At the PBEsol+DMFT at 600 K with a fixed double counting level, Ta3Nb6Mo [P21/m] shows a share of the density of states projected onto magnetic ions at the poorer gap edge in dynamical mean-field theory (0 if there is no gap or a wide band sets it) of 0.00 %. At the r2SCAN+DMFT at 600 K with a fixed double counting, paramagnetic level, V5Al2C3 [R-3m] shows a PM-state E_gap (DMFT) of 0.0 eV, a m*/m_band (DMFT) of 1.19, a DMFT Sommerfeld coefficient per mole of formula units of 14.1 mJ/(mol K²), a maximum instantaneous local moment along a single axis (DMFT) of 1.77 Bohr magnetons and a largest long-lived local moment of the paramagnet along a single axis from dynamical mean-field theory of 0.12 Bohr magnetons. At the PBEsol+DMFT at 600 K with a fixed double counting level, LiFeAs [P4/nmm] (double counting: fixed, kelvin: 600) shows a share of the density of states projected onto magnetic ions at the poorer gap edge in dynamical mean-field theory (0 if there is no gap or a wide band sets it) of 0.00 %. According to DFT (r2SCAN), Hf3Nb2Fe5Sb5 [Imm2] (remark: the magnetic order is undecided) has a largest site-resolved magnetic moment of 1.36 Bohr magnetons, a μ_0M of 0.00 T, an absolute spin polarisation at the Fermi level of 0.00 % and an energy of the lowest non-ferromagnetic order relative to the ferromagnetic state of -7 meV per magnetic atom. At the DFT (r2SCAN) level, Ni2Au [Immm] shows a theoretical density of 13.45 g/cm³, a formation energy ΔE_cp relative to the most competing phases of 121 meV per atom, an E_coh per atom of 4.12 eV/atom and an electronic DOS g(E_F) of 0.88 per eV per atom. According to DFT (r2SCAN), LiAgF4 [C2/m] has a calculated band gap E_g of 1.31 eV. At the DFT (r2SCAN) level, AgGaS2 [R-3m] shows a B_0 of 86 GPa. As measured, AgGaS2 (I-42d) has a bulk modulus of 66.8 GPa. At the hybrid DFT (HSE06) level, CuO [C2/c] shows a calculated band gap E_g of 2.76 eV.